Computed values

HSE06 predicts that ilmenite CdSnO3 (space group R-3) (carriers: holes) has a hole mass in HSE06, in the lightest direction of 2.13 mₑ, a hole mass in HSE06, in the heaviest direction of 6.37 mₑ, a density-of-states mass of the holes in HSE06 of 16.41 mₑ, an assured density-of-states mass of the holes in HSE06 of 11.03 mₑ, a complexity factor of the holes in HSE06 of 8.9 and an assured complexity factor of the holes in HSE06 of 5.